DFT results

## hexagonal GaN, Ca–Ga complex (Ca_Ga–Ga_i), lowest formation energy configuration for each q
DFT (r2SCAN) results
remark: not checked against measurements
minimum principal component of the elastic dipole tensor for q = 0 (positive = expansive): 26.0 eV
middle principal value of the elastic dipole tensor P_ij at q = 0 (positive = expands the crystal): 35.1 eV
largest principal value of the elastic dipole tensor in charge state 0 (positive for lattice expansion): 48.6 eV

## 4H-SiC in P63mc, Ti on Si's site next to interstitial C, in its lowest form at each charge
DD-r2SCAN results
remark: not checked against measurements
lowest principal value of the force dipole tensor at defect charge q = +2, Fermi level at the top of the valence band (positive when it dilates the crystal): 1.0 eV
intermediate principal value of the elastic dipole tensor (positive = expansive) for charge state +2, Fermi level at the VBM: 28.3 eV
highest elastic dipole principal value for the defect with charge +2, Fermi level at the top of the valence band (expansion positive): 35.1 eV

## β-Si3N4 in P63/m, Mg on Si's site next to P on Si's site, in its lowest form at each charge
DD-r2SCAN results
remark: not checked against measurements
lowest principal value of the force dipole tensor at defect charge q = -1, Fermi level at the top of the valence band (positive when it dilates the crystal): 6.5 eV
intermediate principal value of the elastic dipole tensor (positive = expansive) for charge state -1, Fermi level at the VBM: 10.3 eV
highest elastic dipole principal value for the defect with charge -1, Fermi level at the top of the valence band (expansion positive): 14.5 eV

## rutile GeO2, Al–Al complex (Al_Ge–Al_Ge), lowest formation energy configuration for each q
hybrid DFT (HSE06) results
remark: the supercell may bias an open shell's anisotropy; not checked against measurements
lowest principal value of the force dipole tensor at defect charge q = -1, Fermi level at the top of the valence band (positive when it dilates the crystal): -3.9 eV
intermediate principal value of the elastic dipole tensor (positive = expansive) for charge state -1, Fermi level at the VBM: -0.4 eV
highest elastic dipole principal value for the defect with charge -1, Fermi level at the top of the valence band (expansion positive): 3.9 eV

## cubic ZnS, Ag–Na complex (Ag_Zn–Na_Zn), lowest formation energy configuration for each q
DFT (r2SCAN) results
remark: the pair may not be bound; not checked against measurements
lowest principal value of the force dipole tensor at defect charge q = -2, Fermi level at the top of the valence band (positive when it dilates the crystal): 8.1 eV
intermediate principal value of the elastic dipole tensor (positive = expansive) for charge state -2, Fermi level at the VBM: 10.1 eV
highest elastic dipole principal value for the defect with charge -2, Fermi level at the top of the valence band (expansion positive): 10.2 eV

## θ-Al2O3, Hf–vacancy complex (Hf_Al–V_O), lowest formation energy configuration for each q
DFT (r2SCAN) results
remark: not checked against measurements
lowest principal value of the force dipole tensor at defect charge q = -1, Fermi level at the top of the valence band (positive when it dilates the crystal): 4.9 eV
intermediate principal value of the elastic dipole tensor (positive = expansive) for charge state -1, Fermi level at the VBM: 6.7 eV
highest elastic dipole principal value for the defect with charge -1, Fermi level at the top of the valence band (expansion positive): 20.7 eV

## zinc-blende ZnSe in F-43m, N on Se's site next to a vacancy of Se, in its lowest form at each charge
DFT (r2SCAN) results
remark: not checked against measurements
lowest principal value of the force dipole tensor at defect charge q = -1, Fermi level at the top of the valence band (positive when it dilates the crystal): -25.2 eV
intermediate principal value of the elastic dipole tensor (positive = expansive) for charge state -1, Fermi level at the VBM: -25.0 eV
highest elastic dipole principal value for the defect with charge -1, Fermi level at the top of the valence band (expansion positive): -15.4 eV

## diamond cubic Si, Se–Sn complex (Se_Si–Sn_Si), lowest formation energy configuration for each q
hybrid DFT (HSE06) results
lowest principal value of the force dipole tensor at defect charge q = +2, Fermi level at the top of the valence band (positive when it dilates the crystal): 9.7 eV
intermediate principal value of the elastic dipole tensor (positive = expansive) for charge state +2, Fermi level at the VBM: 10.6 eV
highest elastic dipole principal value for the defect with charge +2, Fermi level at the top of the valence band (expansion positive): 10.6 eV

## ordered Hf0.5Zr0.5O2 in Pc, no. 7, Mg–Sc complex (Mg_Hf–Sc_Hf), ordered alloy, ground-state structure in each charge state
hybrid DFT (HSE06) results
remark: the pair may not be bound; not checked against measurements
lowest principal value of the force dipole tensor at defect charge q = -3, Fermi level at the top of the valence band (positive when it dilates the crystal): -0.3 eV
intermediate principal value of the elastic dipole tensor (positive = expansive) for charge state -3, Fermi level at the VBM: 9.0 eV
highest elastic dipole principal value for the defect with charge -3, Fermi level at the top of the valence band (expansion positive): 10.1 eV

## periclase (MgO), B–Sc complex (B_Mg–Sc_Mg), lowest formation energy configuration for each q
hybrid DFT (HSE06) results
remark: not checked against measurements
minimum principal component of the elastic dipole tensor for q = 0 (positive = expansive): 1.2 eV
middle principal value of the elastic dipole tensor P_ij at q = 0 (positive = expands the crystal): 12.2 eV
largest principal value of the elastic dipole tensor in charge state 0 (positive for lattice expansion): 20.7 eV

## bixbyite In2O3, W–Zn complex (W_In–Zn_In), lowest formation energy configuration for each q
hybrid DFT (HSE06) results
remark: not checked against measurements
lowest principal value of the force dipole tensor at defect charge q = +2, Fermi level at the top of the valence band (positive when it dilates the crystal): -6.0 eV
intermediate principal value of the elastic dipole tensor (positive = expansive) for charge state +2, Fermi level at the VBM: -3.9 eV
highest elastic dipole principal value for the defect with charge +2, Fermi level at the top of the valence band (expansion positive): -1.5 eV

## zinc-blende GaAs in F-43m, Ta on Ga's site, in its lowest form at each charge
DD-r2SCAN results
lowest principal value of the force dipole tensor at defect charge q = +1, Fermi level at the top of the valence band (positive when it dilates the crystal): 3.0 eV
intermediate principal value of the elastic dipole tensor (positive = expansive) for charge state +1, Fermi level at the VBM: 4.9 eV
highest elastic dipole principal value for the defect with charge +1, Fermi level at the top of the valence band (expansion positive): 4.9 eV